## MgSnAsP (space group I212121)
AK13 results
hole effective mass (harmonic mean over directions): 0.438 m0

## CaPt2B2C (space group I4/mmm, no. 139)
PET-OMat-S (machine-learned potential) results
arithmetic mean of the Voigt and Reuss shear moduli: 73.29 GPa
isotropic Young's modulus in the Voigt–Reuss–Hill (VRH) scheme: 194.1 GPa
elastic constant C11: 262.8 GPa
elastic constant C12: 148.8 GPa
elastic constant C13: 128.1 GPa
elastic constant C33: 325.4 GPa

## GaAl2BN4 (space group I-4, no. 82), P = 6 GPa
TM results
average volume per atom: 9.1 Å^3/atom

## Mn3Al (space group Fm-3m, no. 225)
hybrid DFT (HSE06) results
remark: not the ground state; doubtful
maximum atom-resolved spin moment: 3.787 μB

## Nb3Te2 (space group I4/mmm, no. 139), (001) biaxial strain, ε∥ = +2%, ε⊥ = 0
r2SCAN+D3(BJ) results
wavenumber of the lowest-lying optical phonon at the Brillouin zone centre (negative if imaginary): 42.68 cm-1

## MoSnS2Se2 (space group Pm, no. 6)
rVV10 results
average volume per atom: 23.7 Å^3/atom

## Y3ZnIn2Al3 (space group P-62m, no. 189)
DFT (r2SCAN) results
resistivity ρ at 300 K: 32.7 μΩ-cm

## Cs2TiBr5I (space group I4mm, no. 107)
DFT-PBEsol results
computed Eg^dir: 1.152 eV

## VS2 (space group R-3m, no. 166), +1.6% isotropic strain within the (0001) plane
PBEsol+DMFT results
computed energy band gap: 0.00 eV

## MgHfZn2 (space group Fm-3m, no. 225)
DFT-PBEsol results
resistivity ρ at 300 K: 12.0 μΩ-cm

## In2PbBi2 (space group C2/m, no. 12)
DFT-PBEsol results
density: 9.809 g cm⁻³
mean nearest-neighbor separation: 3.200 Å
lattice parameter a: 9.518 Å
cell parameter along the b axis: 5.585 Å
lattice constant c: 11.52 Å
conventional-cell β: 109.0 °

## 1T-PtTe2, +1% uniaxial deformation along [11-20], cell otherwise fixed
DFT (r2SCAN) results
wavenumber of the lowest-lying optical phonon at the Brillouin zone centre (negative if imaginary): 108.4 cm-1

## Nb2W3C2N3 (space group P3m1)
DFT (r2SCAN) results
average DOS within approximately ±0.2 eV of the Fermi level: 0.191 states/eV per atom

## Hf2CB (space group I41/amd, no. 141), at the lattice parameters of Hf2CN
HSE12s+SOC results
computed energy band gap: 0.00 eV

## WTi4C5 (space group I4/m)
hybrid DFT (HSE06) results
average DOS within approximately ±0.2 eV of the Fermi level: 0.213 states/eV per atom

## L12 Pd3Sn (space group Pm-3m, no. 221)
PET-OMAD-S (machine-learned potential) results
arithmetic mean of the Voigt and Reuss shear moduli: 63.54 GPa
isotropic Young's modulus in the Voigt–Reuss–Hill (VRH) scheme: 169.4 GPa
elastic constant C11: 235.3 GPa
elastic constant C12: 136.1 GPa
elastic constant C44: 75.03 GPa
highest zone-center phonon frequency of the computed cell: 204.6 cm-1

## Cd2SeS (space group C2/m)
hybrid DFT (HSE06) results
ΔEf: -0.63 eV atom⁻¹

## Ru3Zn (space group P-6m2), +2% biaxial strain in the (10-10) plane
PET-OMat-S (machine-learned potential) results
average volume per atom: 14.3 Å^3/atom

## AuZn (space group Pmma)
BEEF-vdW results
ΔEf: -0.18 eV atom⁻¹
observed: AuZn (Pm-3m): formation enthalpy -0.239 eV/atom (298 K)

## NaNbS3 (space group R-3, no. 148)
DFT (r2SCAN) results
hole effective mass (harmonic mean over directions): 0.867 m0

## ScAlN2 (space group P4/mmm, no. 123), P = 1.5 GPa
sX-LDA results
average volume per atom: 9.6 Å^3/atom

## Ta4GeSi7 (space group P4mm)
hybrid DFT (HSE06) results
average DOS within approximately ±0.4 eV of the Fermi level: 0.230 states/eV per atom

## Ta3NbCo4Si4 (space group P-43m, no. 215)
SevenNet-0 (machine-learned potential) results
polycrystalline transverse sound velocity: 2.218 km s⁻¹
Debye temperature (elastic): 303.8 K

## Rh3Pt (space group I4/mmm, no. 139)
DFT-PBEsol results
basal-plane ρλ: 3.391 10⁻¹⁶ Ω m²
ρ0λ along c: 3.836 10⁻¹⁶ Ω m²

## SiH3I (space group Pmn21, no. 31)
HSE06+D3 results
computed energy band gap: 4.81 eV

## HfRuTiSi2 (space group I-4m2, no. 119)
DFT-PBEsol results
density: 8.217 g cm⁻³
mean nearest-neighbor separation: 2.471 Å
lattice parameter a: 3.815 Å
lattice constant c: 10.65 Å
mean distance between the titanium site and the 4 closest atoms: 2.444 Å

## NbRu3 (space group I4/mmm, no. 139)
DFT (r2SCAN) results
density: 11.30 g cm⁻³
mean nearest-neighbor separation: 2.730 Å
lattice parameter a: 3.860 Å
lattice constant c: 7.815 Å
mean distance between the ruthenium site and the 12 closest atoms: 2.741 Å

## FePdNi2B2 (space group Fmm2, no. 42)
WC results
remark: not the ground state
average DOS within approximately ±0.4 eV of the Fermi level: 0.772 states/eV per atom
spin polarization ratio near the Fermi energy: -30.31 %
maximum atom-resolved spin moment: 2.070 μB

## LaGaSi (space group I41md, no. 109)
DFT (r2SCAN) results
ΔEf: -0.81 eV atom⁻¹

## LaAu4Sn (space group P6/mmm)
HSEsol results
average volume per atom: 21.5 Å^3/atom

## Mg2C3 (space group C2/m), +1.5% biaxial strain in the (100) plane
r2SCAN+rVV10 results
strain-induced change in total energy: 2.050 meV/atom
⟨σ∥⟩ (tension positive): 2.099 GPa

## Li2HgS2 (space group I4/mmm)
SCAN results
computed Eg^dir: 1.252 eV